Computed values

3C-SiC [F-43m], Sc on Si's site, 3C polytype, charge 0, spin 1/2, about C3v symmetry, nucleus: Sc with 4 C at 2.10 to 2.17 Å, part of the defect, 2.17 Å from the atom with the most spin by DD-PBE0 on HSE06 geometries (remark: transition-metal guests' couplings missed their lab check) -> isotropic component of the ⁴⁵Sc hyperfine interaction 22.2 MHz, ⁴⁵Sc dipolar hyperfine coupling constant T (A$_∥$ = a$_{iso}$ + 2T) 31.0 MHz
hexagonal gallium(III) nitride, Fe-on-Ga substitution neighboring a Sc-on-Ga substitution, charge +1, spin 2, about C1 symmetry, nucleus: Sc with 4 N at 2.04 to 2.13 Å, part of the defect, 3.2 Å from the atom with the most spin by r2SCAN on HSE06 geometries (remark: transition-metal guests' couplings missed their lab check) -> isotropic component of the ⁴⁵Sc hyperfine interaction 4.28 MHz, ⁴⁵Sc dipolar hyperfine coupling constant T (A$_∥$ = a$_{iso}$ + 2T) 0.62 MHz